Computed values

Ga3 In1 Se5(011) (I2₁2₁2₁) was studied in r²SCAN+rVV10, where its surface energy σ equals 0.36 J m-2.
Within DFT (r2SCAN), Ce1 F6 Pr1 (P321) (remark: 4f moments left out; the magnetic order is undecided) is found to have a net spin moment of 0.12 Bohr magnetons per atom.